the reaction MoH2Cp2* + O* → MoH2(Cp)* + cyclo[CH(O)CHCHCHCH]* on Mo(321) by RPBE//rev-vdW-DF2 (remark: only an estimate, as no saddle converged) => activation barrier from the separately adsorbed reactants 2.63 eV
the reaction Ru(C2H5)Cp(CO)2* + O* → Ru(C2H4)Cp(CO)2* + OH* on Ru(0001) precovered with 7.5 O per nm², 1.59 nm² cell by rev-vdW-DF2 (remark: this method missed its lab check on clean surfaces' barriers; an adsorbed state may be short-lived) => activation barrier from the separately adsorbed reactants 1.61 eV
reaction Rh(acac)(CO)2* + O* → Rh(CH3C(O)CHC(CH2)O)(CO)2* + OH* on Rh(111) precovered with 7.6 O per nm², 1.57 nm² cell, acac: acetylacetonate by RPBE//rev-vdW-DF2 (remark: the layer rearranges into a higher form than its reference, and a lower one may exist; the search may have missed a lower arrangement of the layer) => activation barrier from the separately adsorbed reactants 1.31 eV
reaction Ir(acac)3* + O* → Ir(CH3C(O)CC(CH3)O)(acac)2* + OH* on Ir(111) precovered with 5.0 O per nm², 1.61 nm² cell, acac: acetylacetonate by r2SCAN+rVV10//rev-vdW-DF2 (remark: the same calculation in rev-vdW-DF2 missed its lab check on clean surfaces' barriers; the barrier may be too high, as the path starts above the reactants' lowest state) => activation barrier from the separately adsorbed reactants 1.30 eV